Calculated properties

Formula; Space group; Functional; Heat of formation [eV per atom]
Sc4Pt3; R-3m; r2SCAN; -1.2
Na4Cd3PaO8; R-3m; r2SCAN; -1.9
CaY; P3m1; r2SCAN; 0.1
Ca6As2PI3; C2/m; r²SCAN+rVV10; -1.6
C15H10ClFO2S; P-1; r²SCAN+rVV10; -0.2
Sc11Mg9Pd4; Cmmm; r2SCAN; -0.4
CoRhZnGe; F-43m; r2SCAN; -0.3
Na4Np3TiS8; R-3m; r2SCAN; -1.8
V2FeGe; Ama2; r2SCAN; -0.2
K6InSn2; R-3m; r2SCAN; -0.2
Ta4V3Rh; P4/mmm; r2SCAN; -0.2
CoGaSe3; Pnma; r2SCAN; -0.5
Ti2W; P21/m; r2SCAN; 0.0
Mo2Co3Rh3; P-6m2; r2SCAN; -0.1
Rb2MoOBr5; I4mm; r²SCAN+U+rVV10; -1.5
YMg2Sb2; P-3m1; r²SCAN+rVV10; -0.7